Computed values

Cu7Rh (Fm-3m, no. 225)
functional: optB88-vdW
remark: doubtful: the k-mesh, or the interpolation on it, may be too coarse
DOS within ~0.4 eV of EF: 0.486 states/eV per atom